Formula, Case, Theory, Remark, "Reactant-state energy measured from the separated neutral dangling bond, H2 in vacuum and a hole at the valence band maximum of silicon [eV]", "Energy at the top of the reaction barrier, taking an isolated uncharged dangling bond plus free H2 plus a hole at the silicon valence-band top as zero [eV]"
a Si dangling bond (backed by two O and one Si) near the interface of SiO2 on Si(001) (model 2), "0.9 Å into the amorphous SiO2 from interface 1, total charge +1, reaction: Si-H + H in a bond of the channel → bare Si + H2", DFT-HSE06, one path at one site in one model; the bonds that change differ from those named; this method missed its lab check, -0.71, 0.69